Calculations on a Zn–Zn defect pair (Zn<sub>Al</sub>–Zn<sub>Al</sub>) in alpha-Al<sub>2</sub>O<sub>3</sub> (charge -1, spin 1/2, about C1 symmetry, nucleus: O with 3 Al at 1.82 to 1.92 Å and 1 Zn at 1.95 Å, 2.65 Å from the atom with the most spin) with r2SCAN on HSE06 geometries (remark: HSE06, which gave the structure, may spread the hole too far) yield a C<sub>Q</sub>(¹⁷O) of 2.17 MHz and a site spin magnetisation (Voronoi-cell integration) of 0.023 electrons. With r2SCAN on r2SCAN+rVV10 geometries, we obtain for one N2 molecule in Si<sub>52</sub>N<sub>56</sub>H<sub>16</sub> supercell representing Si-rich amorphous SiN:H with 13 at% H (most favorable site in one cell, center to nearest glass atom 2.36 Å before insertion, shortest contact after insertion 2.46 Å for N–H) (remark: not checked against measurements; the glass is a bond-switching model; for the intact gas, which may also react with the glass) a solution energy (relative to the free gas, negative if bound) of 0.11 eV. With r2SCAN+rVV10 on rev-vdW-DF2 geometries, we obtain for an ordered monolayer of the thiol C6HF5S (R-SH → RS* + ½ H2, R = pentafluorophenyl) on clean Ag(111) (remark: this kind of calculation missed its lab check; without the metal adatoms that real thiolates bind) a surface coverage that minimizes the energy per molecule (out of 2.78, 3.47 and 3.97) of 3.47 molecules/nm². With r²SCAN, we obtain for an O atom (bonded to 4 Zn; 3.46 Å from the defect) at an O vacancy holding one H (charge -1; as H on metal; the missing O was bonded to 2 In and 1 Zn; nearest metals In at 1.7 Å, Zn at 1.8 Å, In at 2.6 Å, Zn at 2.8 Å and In at 3.0 Å) in In-Zn-O in the amorphous phase (In:Zn at. ratio 1:5) (remark: not checked against measurements; a learned potential made the glass; it may ionize in a larger cell; metals trap two of the electrons, and in HSE06 such forms are almost never as stable as charge +1; without the cell's charged background, about 0.2 eV higher per unit of positive charge; with the core hole its sign may differ) an O 1s BE shift (initial state only) vs. mean O BE of the defect-free film of -0.38 eV and an O 1s BE shift (initial state only, same atom, defective minus pristine) of -0.06 eV.